Formula  Space group  System  Theory  Energy relative to the unstrained cell [meV/atom]  Mean in-plane stress, positive in tension [GPa]
AlN  Fm-3m  -1.2% biaxial strain in the (001) plane  MEAM (force field)  4.302  -6.914